First-principles data

HSE predicts that tetragonal CaSb2O4 (I4/mmm) has an average electron effective mass of 0.30 m_0.